First-principles data

Formula & Symmetry & Theory & Enthalpy of formation [eV atom⁻¹] \\
\hline
Ta$_{3}$CoNi$_{2}$Si$_{3}$ & P3m1, No. 156 & RPA@r2SCAN & -0.13 \\